Computed values

| compound | symmetry | case | method | result |
|---|---|---|---|---|
| VS | P63/mmc | (11-20) surface, ending in S over V | r²SCAN | μ_loc (topmost V atoms) 2.03 Bohr magnetons |
| SrMnIrO6 | P312 | (0001) surface, ending in half a plane of Sr over 3 O | r2SCAN+U | μ_loc (topmost Mn atoms) 2.54 Bohr magnetons; μ_loc (topmost Ir atoms) 1.06 Bohr magnetons |
| FeCl2·2H2O | C2/m | (110) surface, ending in H over ClO | r2SCAN+U+rVV10 | μ_loc (topmost Fe atoms) 3.44 Bohr magnetons |
| Ba₃FeN₃ | P6₃/m | (0001) slab, terminated by Ba₃FeN₃ over Ba₃FeN₃ | r²SCAN | μ_loc (topmost Fe atoms) 1.48 Bohr magnetons |
| Y₆IrO₁₂ | R3̄ | (0001) slab, terminated by 3 O over 3 O and 3 Y | r²SCAN | μ_loc (topmost Ir atoms) 1.14 Bohr magnetons |
| WOF₃ | P2₁2₁2₁ | (001) slab, terminated by a half layer of F over W, OF, OF, W, 4 F and W | r2SCAN+U | μ_loc (topmost W atoms) 0.36 Bohr magnetons |
| BaAg₂MnV₂O₈ | P3̄ | (101̄0) slab, terminated by O (out of AgVO₂) over AgVO (out of AgVO₂) and O | r2SCAN+U | μ_loc (topmost Mn atoms) 4.09 Bohr magnetons |
| Mo₄CrSi₃ | I4/mcm | (101) slab, terminated by Mo over Si | r²SCAN | μ_loc (topmost Cr atoms) 3.09 Bohr magnetons |
| Gd(SO₄)(OH) | P2₁/c | (102̄) slab, terminated by O over O and H | r²SCAN | μ_loc (topmost Gd atoms) 6.86 Bohr magnetons |
| Sr2CuOsO6 | I4/m | (112) surface, ending in half a plane of O over O | r²SCAN | μ_loc (topmost Os atoms) 0.39 Bohr magnetons; μ_loc (topmost Cu atoms) 0.22 Bohr magnetons |
| PuGa₆ | P4/nbm | (100) slab, terminated by a half layer of PuGa₂ over 2 Ga | r²SCAN | μ_loc (topmost Pu atoms) 5.14 Bohr magnetons |
| Ag2CuF4 | Cmmm | (111) surface, ending in half a plane of Ag over F | r²SCAN | μ_loc (topmost Cu atoms) 0.74 Bohr magnetons |
| paraelectric hexagonal YMO | P6₃/mmc | (101̄1) slab, terminated by a half layer of Y over 2 O | r2SCAN+U | μ_loc (topmost Mn atoms) 3.11 Bohr magnetons |
| D019 Mn3Ga | P63/mmc | (0001) surface, ending in Mn3Ga over Mn3Ga | r²SCAN | μ_loc (topmost Mn atoms) 4.03 Bohr magnetons |
| CaNiSi₂O₆ | C2/c | (110) slab, terminated by O over Ni | r2SCAN+U | μ_loc (topmost Ni atoms) 1.64 Bohr magnetons |
| Sr3ZnRhO6 | R-3c | (11-20) surface, ending in 2 Sr over 2 O | r²SCAN | μ_loc (topmost Rh atoms) 0.51 Bohr magnetons |
| NpRh2Ge2 | I4/mmm | (103) surface, ending in Rh over Ge | r²SCAN | μ_loc (topmost Np atoms) 3.76 Bohr magnetons |
| V₃AsTe₃ | P6₃/m | (101̄0) slab, terminated by Te over V | r²SCAN | μ_loc (topmost V atoms) 1.79 Bohr magnetons |
| C₂₂H₃₄Co₂N₂O₂₀ | P1̄ | (100) slab, terminated by O (out of CO) over a half layer of H, O, CO, a half layer of H, H, C (out of CO) and C | r2SCAN+rVV10 | μ_loc (topmost Co atoms) 2.58 Bohr magnetons |
| CaV₂O₄ | P2₁/c | (010) slab, terminated by O over O and Ca | r2SCAN+U | μ_loc (topmost V atoms) 1.43 Bohr magnetons |
| CrP₃O₉ (chromium(III) metaphosphate) | P2₁/c | (010) slab, terminated by O over PO | r2SCAN+U | μ_loc (topmost Cr atoms) 2.38 Bohr magnetons |
| BaCrP2O7 | P-1 | (010) surface, ending in 2 O over Cr | r2SCAN+U | μ_loc (topmost Cr atoms) 3.10 Bohr magnetons |
| inverse Heusler Mn₂RhGa | F4̄3m | (110) slab, terminated by Mn₂RhGa over Mn₂RhGa | r²SCAN | μ_loc (topmost Mn atoms) 4.03 Bohr magnetons |
| fcc neptunium dihydride | - | (110) slab, terminated by NpH₂ over NpH₂ | r²SCAN | μ_loc (topmost Np atoms) 3.25 Bohr magnetons |
| YMn₂Si₂ | I4/mmm | (001) slab, terminated by a half layer of Y over Si | r²SCAN | μ_loc (topmost Mn atoms) 2.61 Bohr magnetons |
| RbNa₇Co₂O₆ | C2/m | (110) slab, terminated by a half layer of Rb over Na | r2SCAN+U | μ_loc (topmost Co atoms) 2.37 Bohr magnetons |
| LaMnSbO6 | P312 | (11-20) surface, ending in O over O and O | r2SCAN+U | μ_loc (topmost Mn atoms) 2.43 Bohr magnetons |
| YbOs₂Si₂ | I4/mmm | (103) slab, terminated by Os over Si | r²SCAN | μ_loc (topmost Yb atoms) 0.28 Bohr magnetons |
| CaZrRuO₆ | P3̄1c | (101̄2) slab, terminated by O over O and O | r²SCAN | μ_loc (topmost Ru atoms) 0.16 Bohr magnetons |
| Ti₃Si | P4₂/n | (001) slab, terminated by Ti (out of TiSi) over Si (out of TiSi) and Ti | r²SCAN | μ_loc (topmost Ti atoms) 0.81 Bohr magnetons |
| Mn2Fe | C2/c | (20-1) surface, ending in Mn over Fe, Mn and Mn | r²SCAN | μ_loc (topmost Mn atoms) 4.04 Bohr magnetons; μ_loc (topmost Fe atoms) 2.73 Bohr magnetons |
| BaYMn₂O₅ | P4/mmm | (101) slab, terminated by a half layer of Ba over O | r²SCAN | μ_loc (topmost Mn atoms) 3.82 Bohr magnetons |